Computed values

## a-InGaZnO4, O atom (bonded to 1 In, 1 Ga and 1 Zn; 1.58 Å from the defect) at interstitial H (charge -1; as a hydroxyl; nearest metals Zn at 2.2 Å, Ga at 2.2 Å, Ga at 2.6 Å, Zn at 2.8 Å and In at 3.1 Å)
r2SCAN results
remark: such values missed their lab check; a learned potential made the glass; metals trap two of the electrons, and in HSE06 such forms are almost never as stable as charge +1; includes a lasting rearrangement of the glass
¹⁷O QCC (C_Q): 4.10 MHz
quadrupolar asymmetry: 0.65